Computed values

crystal; space group; theory; net magnetization [Bohr magnetons per atom]
trigonal Zn14I2O21; P-31m; r2SCAN; 0.00
pretulite (ScPO4); -; HSE06; 0.00
YRu2RhB2; Cmmm; r2SCAN; 0.00
brizziite (NaSbO3); -; HSE06; 0.00
tetragonal intermetallic BaCuIn6; P4/mmm; r2SCAN; 0.00
orthorhombic In3I2Cl; Cmcm; r2SCAN+rVV10; 0.00
orthorhombic thorium rhenium boride ThReB4; Cmmm; r2SCAN; 0.00
cubic iron platinum germanide Fe2PtGe; F-43m; r2SCAN; 1.42
trigonal iridium telluride IrTe2; P-3m1; PBEsol; 0.00
orthorhombic BaAc2Te3S3; Pmmn; r2SCAN+rVV10; 0.00
LiYSeCl2; Cmcm; r2SCAN; 0.00
monoclinic RbI2Br; Cm; r2SCAN+rVV10; 0.00